Hf5CN4 (R-3m) was studied in revPBE (remark: doubtful: it includes the strain energy of another functional's geometry), where its formation energy equals -1.47 eV per atom.
Within GGA-PBE, V2Co21C6 (Fm-3m) is found to have a formation energy of 0.01 eV per atom.
CaCo2ZrO6 (P4/mmm) was studied in GGA-PBE (remark: doubtful: it includes the strain energy of another functional's geometry), where its formation energy equals -1.98 eV per atom.
Within PET-OMat-S (machine-learned potential), Y4GaAlSb6 (Pm) is found to have a formation energy of -0.56 eV per atom.
WTiO4 (Pmmm) was studied in GGA-PBEsol, where its formation energy equals -2.50 eV per atom.
Within PBE+U, CuMn5O8 (I-4m2) is found to have a formation energy of -1.86 eV per atom.
Within GGA-PBE, GeSiO4 (I4_1md) is found to have a formation energy of -2.04 eV per atom.
Within PET-OMat-S+D3(BJ) (machine-learned potential), KBaI3 (R-3) is found to have a formation energy of -1.92 eV per atom.